DFT results

Within HSE06 on r2SCAN geometries, InSb (F-43m) with N replacing 3.12% of the Sb atoms (4.5×10²⁰ cm⁻³) (periodic doping, neutral charge state, lattice vectors held at pristine r2SCAN+rVV10 values, SOC off) (remark: not checked against measurements; the doped cell's gap is inverted; the doped cell is a semimetal) is found to have a calculated bandgap from the top of the filled bands to the bottom of the empty bands in the doped cell, on the sampled k-mesh of 0.000 eV.
rutile GeO₂:Ta (P42/mnm) with Ta_Ge on 6.25% of Ge sites, 2.2×10²¹ cm⁻³ (non-SOC calculation, ordered array of neutral impurities, host at its undoped r2SCAN lattice constants) was studied in HSE06 on r2SCAN geometries (remark: not checked against measurements; other states lie between the host-like edges), where its calculated bandgap from the top of the filled bands to the bottom of the empty bands in the doped cell, on the sampled k-mesh equals 0.466 eV.
InP (F-43m) with F on 3.12% of the P sites (6.1×10²⁰ cm⁻³) (periodic array of neutral dopants, at the undoped r2SCAN+rVV10 lattice, site symmetry mm2, no spin-orbit coupling) was studied in r²SCAN (remark: not checked against measurements; another form is close in energy, and other methods may prefer it; other states lie between the host-like edges), where its calculated bandgap from the top of the filled bands to the bottom of the empty bands in the doped cell, on the sampled k-mesh equals 1.249 eV.
Zn2SnO4 (P4122) with Hf on 12.5% of the Zn sites (3.1×10²¹ cm⁻³) (periodic array of neutral dopants, site beside 6 O, at the undoped r2SCAN lattice, site symmetry 1, no spin-orbit coupling) was studied in HSE06 on r2SCAN geometries (remark: not checked against measurements; another form is close in energy, and other methods may prefer it), where its calculated bandgap from the top of the filled bands to the bottom of the empty bands in the doped cell, on the sampled k-mesh equals 1.198 eV.
Within HSE06 on r2SCAN+rVV10 geometries, 2H-MoSe₂:Hf (P63/mmc, [Hf] = 6.7×10²⁰ cm⁻³, 4.17% of Mo sites) (bulk layered host at its undoped r2SCAN+rVV10 lattice constants, regularly spaced neutral dopants, without spin-orbit effects) (remark: not checked against measurements; its carriers are neither clearly free nor bound) is found to have a calculated bandgap from the top of the filled bands to the bottom of the empty bands in the doped cell, on the sampled k-mesh of 0.121 eV.
Within TASK on r2SCAN+rVV10 geometries, 2H-WS₂:Tc (P63/mmc, [Tc] = 7.7×10²⁰ cm⁻³, 4.17% of W sites) (bulk layered host, neutral dopants in periodic supercell geometry, lattice held at undoped r2SCAN+rVV10 values, site sym. mm2, w/o SOC) (remark: not checked against measurements; another form is close in energy, and other methods may prefer it; other states lie between the host-like edges) is found to have a calculated bandgap from the top of the filled bands to the bottom of the empty bands in the doped cell, on the sampled k-mesh of 0.215 eV.